DFT results

crystal & space group & case & functional & remark & result \\
\hline
Mg4Rh3Ni & R-3m, #166 & - & DFT-LDA & - & average DOS within approximately ±0.2 eV of the Fermi level 0.498 states/eV per atom \\
Cu3Sc3SiSe8 & P-4, #81 & - & optPBE-vdW & doubtful & hole effective mass (harmonic mean over directions) 3.232 m₀ \\
Sc2SiGeO7 & Cm & - & DFT-LDA & - & calculated band gap 4.36 eV \\
BaCO3 & R3m, #160 & under biaxial strain of +1% in the (0001) plane, other dimensions fixed & HSE & - & calculated band gap 6.28 eV \\